Computed values

Compound & Space group & Functional & Result \\
\hline
Cd2AsCl & I-42d & HISS & compression modulus 35 GPa \\
SrMg3Si2 & Pn-3m & r2SCAN & crystallographic density Dx 2.321 g/cm³; mean NN distance 2.931 Å; unit-cell parameter a 6.768 Å; mean Mg–neighbor distance (4 nearest neighbors) 2.931 Å; mean Sr–neighbor distance (4 nearest neighbors) 2.931 Å \\